{"formula": "ordered NaCl0.8Br0.2 (1 1 0) surface", "sg": "C2/m", "case": "11.4 Å thick film", "xc": "DFT (LDA)", "ionization potential [eV]": 6.57}
{"formula": "CsCuS (1 0 0) surface", "sg": "Cmcm", "case": "7.9 Å thick film", "xc": "hybrid DFT (HSE06)", "ionization potential [eV]": 3.38}